Crystal & Symmetry & Functional & Result \\
\hline
tetragonal NbAg$_3$Zn$_2$ & P4/mmm & PET-OMat-S (machine-learned potential) & bulk modulus B 104 GPa \\
monoclinic CrRh$_2$Te$_4$ & C2/m & vdW-DF2 & density of electronic states g(E) within roughly 0.2 eV on either side of the Fermi level 0.597 states/eV per atom; spin polarization near the Fermi level 4.93 %; maximum site-projected spin moment 3.035 Bohr magnetons \\